Simulation summary

Ag2 K2 S4 Ti1 in C222, #21, neutral O interstitial defect, 36-atom cell by r2SCAN meta-GGA -> largest shift of a host atom 0.500 Å
Ge3 Sn1 in C2, #5, neutral missing Sn atom (site 1 of 2), 36-atom cell by DFT-LDA -> density of states within about 0.4 eV of the Fermi level 0.242 states/eV per atom
Al1 Cr4 V1 in P4/mmm, #123 by SevenNet-l3i5 (machine-learned potential) -> bulk modulus 187 GPa
Hg2 S1 Se2 Te2 Zn3 in Cm, #8 by Stillinger-Weber (force field) -> transverse speed of sound in a polycrystal 1.940 km/s, elastic Debye temperature 217.8 K
Hf1 Pt3 S8 in C2/m, #12, 2D sheet, 2 layers by r2SCAN meta-GGA -> electron affinity 5.2 eV
Cl1 Sc1 Se1 in Pmmn, #59 by HISS -> calculated smallest direct gap 2.851 eV
Ge3 Hf1 P1 Rh6 in P6̄m2, #187, neutral Hf antisite on the Ge site, 33-atom cell by r2SCAN+D3(BJ)+SOC -> density of states within about 0.4 eV of the Fermi level 0.436 states/eV per atom
Rb2OsF2Br4 in C2/m, O substituting for F, 1 in 8 by r2SCAN meta-GGA -> substitution energy 1.6 eV
skippenite (Bi₂Se₂Te), Na-on-Bi substitution, 1 in 14 by rVV10 -> substitution energy 0.1 eV
Au3 Bi1 Mg2 in P4/mmm, #123 by OFR2 (remark: doubtful: it includes the strain energy of another functional's geometry) -> formation energy -0.3 eV/atom
F8 Fe2 Mn1 in I4̄2m, #121, (101) surface, 8.7 Å film by HSE06 hybrid DFT (remark: not the ground state) -> magnetic moment 1.4 μB/atom
At2 Bi3 Li1 O4 in Amm2, #38 by DFT (PBEsol) -> bulk modulus 43 GPa
Co1 Fe1 Ni4 Pt4 in P4mm, #99, (110) surface, 5.6 Å film by r2SCAN meta-GGA -> magnetic moment 1.0 μB/atom
Cu2 I4 Zn1 in P4̄2m, #111, neutral Cu self-interstitial, 28-atom cell, from the pure elements by PBEsol+D3(BJ) (remark: doubtful: it includes the strain energy of another functional's geometry) -> formation energy 2.3 eV
Sb4Te2S in R-3m, neutral S vacancy, 28-atom cell, from the pure elements by r2SCAN+D3(BJ) -> formation energy 2.0 eV
wolframite-type InVO₄, Ru-on-In substitution, 1 in 8 by r2SCAN+rVV10 -> net spin moment of the cell 1 μB, largest spin moment on one atom 0.716 μB